compound	symmetry	functional	remark	energy of mixing from TiB and TiC in the Cmcm structure [meV/atom]
Ti2BC	Amm2	HSE06 hybrid DFT	doubtful: the cell and its end members may not have kept one structure	161.2